Simulation summary

| crystal | case | functional | remark | result |
|---|---|---|---|---|
| ligand-anion loss from Sn(OH)(Me-amd) by dissociative electron attachment in the gas phase, forming Me-amd⁻ and neutral Sn(OH) | Me-amd: N,N'-dimethylacetamidinato | CCSD(T)//ωB97X-D3(BJ) | not checked against measurements | thermodynamic threshold (T = 0 K) 1.84 eV |
| CF2 adsorbed on Si(100)-(2×1), with one Br on each dimer atom | coverage 0.85 per nm², reacted: its C on 2 Si, inserted into a surface bond, and in the surface 1 Si-Si bond opened | rev-vdW-DF2//r2SCAN+rVV10 | not checked against measurements; other products may be lower | E_ads for reactive adsorption from the gas phase (negative if exothermic) -1.55 eV |